According to PBEsol, Ti_Al in β1-Cu₃Al (Fm3̄m) (1 in every 8 substituted) has a near-Fermi-level density of states (DOS, window half-width ≈ 0.4 eV) of 0.384 states/eV per atom.
According to HSE06, HfZrCoSi₂ (I4̄m2) has a near-Fermi-level density of states (DOS, window half-width ≈ 0.4 eV) of 0.404 states/eV per atom, a DOS spin polarization near E_F of 28.22 % and a maximum site-projected spin moment of 1.879 μ_B.
At the PBEsol level, neutral Va_Rh in ScRh₂NiB (P4/mmm) (30-atom simulation cell) shows a near-Fermi-level density of states (DOS, window half-width ≈ 0.4 eV) of 0.262 states/eV per atom.
According to r2SCAN+SOC, In substituting for Au (site 1 of 2) in Ba8RhAu4 (R-3m) (1 in 8) has a near-Fermi-level density of states (DOS, window half-width ≈ 0.4 eV) of 0.794 states/eV per atom.
At the PBEsol level, neutral Va_Ga (10-fold site) in Mg₇Ga₄ (P6̄m2) (33-atom simulation cell) shows a near-Fermi-level density of states (DOS, window half-width ≈ 0.4 eV) of 0.348 states/eV per atom.
According to LDA, Cu₃AsS₄ (P4̄3m) has a near-Fermi-level density of states (DOS, window half-width ≈ 0.4 eV) of 0.379 states/eV per atom.
At the r2SCAN level, Sr₂Ag₄ZnAl₃ (P4̄m2) shows a near-Fermi-level density of states (DOS, window half-width ≈ 0.4 eV) of 0.506 states/eV per atom.
At the PBEsol level, Cd_Na in body-centered cubic Na (1 in every 32 substituted) shows a near-Fermi-level density of states (DOS, window half-width ≈ 0.4 eV) of 0.482 states/eV per atom.
At the r2SCAN-L level, Ti_Sn in CuSbSnS₄ (Imma) (1 in every 4 substituted) shows a near-Fermi-level density of states (DOS, window half-width ≈ 0.4 eV) of 0.250 states/eV per atom.
In the lab, CoFe (Pm-3m) shows an ordered moment of 2.9 μB (for Fe, ordered alloy, neutron diffraction and magnetometer). At the r2SCAN level, α′-CoFe shows a near-Fermi-level density of states (DOS, window half-width ≈ 0.4 eV) of 0.411 states/eV per atom, a DOS spin polarization near E_F of -35.82 % and a maximum site-projected spin moment of 3.098 μ_B.
At the LDA level, neutral Va_Nb in Ti₃Nb₂Al₂C₃ (R3̄m) (40-atom simulation cell) shows a near-Fermi-level density of states (DOS, window half-width ≈ 0.4 eV) of 0.429 states/eV per atom.
At the MS-B86bl level, Pb_Pd in δ-Pd₂Al₃ (doped with 8.33% lead) shows a near-Fermi-level density of states (DOS, window half-width ≈ 0.4 eV) of 0.209 states/eV per atom.
At the PBEsol level, Pd substituting for Cu (12-fold site) in Cu7Al6 (R-3m) (1 in 28) (remark: doubtful) shows a near-Fermi-level density of states (DOS, window half-width ≈ 0.4 eV) of 0.305 states/eV per atom.
According to BLYP, Ta_Zr in ZrPdNiSn (F4̄3m) (1 in every 8 substituted) has a near-Fermi-level density of states (DOS, window half-width ≈ 0.4 eV) of 0.491 states/eV per atom.
According to PBEsol, Ta_Y in Y₂RuAgC (P4/mmm) (1 in every 12 substituted) has a near-Fermi-level density of states (DOS, window half-width ≈ 0.4 eV) of 0.450 states/eV per atom.
At the LDA level, Ni_Ag (next to 6 Al and 3 Y) in YAgAl (P31m) (1 in every 9 substituted) shows a near-Fermi-level density of states (DOS, window half-width ≈ 0.4 eV) of 0.624 states/eV per atom.
At the r2SCAN level, a neutral W vacancy (site 3 of 3) in VWN2 (P3m1) (48-atom cell) shows a near-Fermi-level density of states (DOS, window half-width ≈ 0.4 eV) of 0.352 states/eV per atom.
At the optPBE-vdW level, Cl_O in eta-carbide-type Ti₃Cu₃O (1 in every 4 substituted) shows a near-Fermi-level density of states (DOS, window half-width ≈ 0.4 eV) of 0.958 states/eV per atom.
At the r2SCAN level, TaRuNi₄ (F4̄3m) shows a near-Fermi-level density of states (DOS, window half-width ≈ 0.4 eV) of 1.052 states/eV per atom, a DOS spin polarization near E_F of -21.46 % and a maximum site-projected spin moment of 0.595 μ_B.
According to PBEsol, neutral Va_Hf in Hf₂TiPt₉ (P4/mmm) (48-atom simulation cell) has a near-Fermi-level density of states (DOS, window half-width ≈ 0.4 eV) of 0.376 states/eV per atom.
At the HSE12s level, Sb substituting for Ge in SrPdAgGe2 (I-4m2) (1 in 10) shows a near-Fermi-level density of states (DOS, window half-width ≈ 0.4 eV) of 0.347 states/eV per atom.
According to PBEsol, Pb_Ir in rutile IrO₂ (1 in every 8 substituted) has a near-Fermi-level density of states (DOS, window half-width ≈ 0.4 eV) of 0.462 states/eV per atom.
According to r2SCAN, a neutral Al-on-V antisite in V2AlN (P63/mmc) (32-atom cell) has a near-Fermi-level density of states (DOS, window half-width ≈ 0.4 eV) of 0.659 states/eV per atom.
According to HSE06, neutral In_Cu in CaCu₄In (F4̄3m) (24-atom simulation cell) has a near-Fermi-level density of states (DOS, window half-width ≈ 0.4 eV) of 0.258 states/eV per atom.
At the HSE06 level, Ag6InSb (P4/mmm) shows a near-Fermi-level density of states (DOS, window half-width ≈ 0.4 eV) of 0.233 states/eV per atom.
At the LDA level, SnGe₂ (I4₁/amd) shows a near-Fermi-level density of states (DOS, window half-width ≈ 0.4 eV) of 0.067 states/eV per atom.
According to HSE06, neutral C_Al in Ta₅WAl₂C₄ (P3̄m1) (48-atom simulation cell) has a near-Fermi-level density of states (DOS, window half-width ≈ 0.4 eV) of 0.227 states/eV per atom.
According to GAM, a neutral Bi vacancy in Zr10Ga3Bi3 (P-62m) (32-atom cell) has a near-Fermi-level density of states (DOS, window half-width ≈ 0.4 eV) of 0.800 states/eV per atom.
According to r2SCAN+SOC, neutral Ta_Hf in a sheet of Hf₂TaSe₆ (36-atom simulation cell) has a near-Fermi-level density of states (DOS, window half-width ≈ 0.4 eV) of 0.335 states/eV per atom.
According to PBEsol, neutral Al_Sb (site 5 of 6) in Ga₆AlAsSb₆ (R3m) (42-atom simulation cell) has a near-Fermi-level density of states (DOS, window half-width ≈ 0.4 eV) of 0.177 states/eV per atom.
According to PBEsol, Sb_Bi in Bi₂O₂Te (I4/mmm) (doped with 25% antimony) has a near-Fermi-level density of states (DOS, window half-width ≈ 0.4 eV) of 0.075 states/eV per atom.
At the PBEsol level, Ag7In2Ga2Sn (Cmmm) shows a near-Fermi-level density of states (DOS, window half-width ≈ 0.4 eV) of 0.312 states/eV per atom.